{"compound": "Cd2HgTe3", "space_group": "Cc", "system": "Al substituting for Hg, 1 in 6", "method": "rev-vdW-DF2", "calculated occupied-unoccupied gap [eV]": 0.000}
{"compound": "rhombohedral Bi₆TeO₁₂", "space_group": "R3̄", "system": "Ge at the Bi position, Ge doping level: 16.7%", "method": "DFT-PBEsol", "total spin magnetic moment of the cell [Bohr magnetons]": 1, "maximum site-projected spin moment [Bohr magnetons]": 0.160}